Computed values

With r²SCAN, we obtain for a vacancy of N next to interstitial H in beta-Si3N4 (space group P63/m) (charge +2, on the N site with 3 Si at 1.73 Å) (remark: such values missed their lab check) an initial-state N 1s core-level binding energy shift relative to the pristine crystal for an atom 2.7 Å from the defect center of 1.25 eV, an initial-state N 1s binding-energy shift from the perfect crystal (mean over 2 atoms 2.8 Å from the defect's centre, the 4th highest in value of 4 sorts there) of 1.15 eV, a N 1s binding-energy shift from the defect-free crystal in the initial-state approximation (average of 2 atoms 2.8 Å from the defect center, 3rd highest shift of 4 distinct groups at that distance) of 1.24 eV, an initial-state N 1s core-level binding-energy shift relative to the perfect crystal, averaged over 2 atoms 2.8 Å from the defect center (2nd highest value among 4 site types at that distance) of 1.33 eV, a nitrogen 1s initial-state core-level shift (CLS) in binding energy with respect to the pristine crystal, for the one atom with the highest value among 4 inequivalent types 2.8 Å from the center of the defect of 1.44 eV and an initial-state ΔEB(N 1s) w.r.t. perfect crystal (avg. of 2 atoms at r = 3.0 Å from defect center, lower-valued of 2 site types at this r) of 1.61 eV.